First-principles data

Task: estimate the r²SCAN result for Ta$_3$Ir$_5$ in #65.
Answer: mean Bader basin volume (Ta) 12.1 Å³ and mean Bader basin volume (Ir) 17.4 Å³

Q: What does HSE give for KCaBeCl5 in C2/c?
A: The calculated least direct gap is 7.10 eV and the calculated band gap with spin-orbit coupling is 7.09 eV.

Task: estimate the r²SCAN result for LaNiPdAs2 in P4/nmm.
Answer: states at the Fermi level 0.36 per eV per atom

Task: estimate the r²SCAN+U result for BaZnFeF$_7$ in #14.
Answer: field gradient Vzz (Ba) -5.08 ×10²¹ V/m², field gradient's asymmetry (Ba) 0.81, quadrupole coupling size (Ba) 29.0 MHz, highest NQR line (Ba) 16.0 MHz, field gradient Vzz (Zn) -4.31 ×10²¹ V/m² and field gradient's asymmetry (Zn) 0.11

Q: What does r²SCAN + SOC give for Ca$_2$ScGaS$_5$ in #36?
A: The r2SCAN gap with the coupling is 2.11 eV.

Q: What does r²SCAN+U give for MnGeF6 in P21/c?
A: The largest spin moment within a sphere is 4.29 μB, the mean spin splitting in the top 1 eV of filled states is 0.001 eV, the mean spin splitting in the bottom 1 eV of empty states is 0.002 eV and the best other order less best altermagnet is 0.0 meV per magnetic atom.

Q: What does r²SCAN give for Ni$_2$Zn$_3$In in #191?
A: The electrons per atom (filled shells, In 5p) is 2.9 and the band centre from the Fermi level (filled shells, In 5p) is -3.57 eV.

Q: What does r²SCAN give for CeAgSn in P63mc?
A: The plasma frequency is 0.50 eV, the rms Fermi velocity is 2.58 ×10⁵ m/s, the resistivity times mean free path is 544 ×10⁻¹⁶ Ω m², the lowest plasma frequency is 0.37 eV, the highest plasma frequency is 0.56 eV and the resistivity times mean free path along best axis is 467 ×10⁻¹⁶ Ω m².